compound, system, method, remark, nearest surface Mo distance from adsorbate Cl [Å], longest C-C bond length in the adsorbate [Å], d_max(Mo-C) within the adsorbate [Å], d_max(Mo-Cl) within the adsorbate [Å]
MoCp2Cl2 adsorbed on Mo(110) precovered with 9.1 NH per nm², supercell area of 1.75 nm², rev-vdW-DF2, "the layer rearranges into a higher form than its reference, and a lower one may exist; an adsorbed state may be short-lived; the layer has a lower arrangement that the search missed", 2.61, 1.45, 2.40, 2.54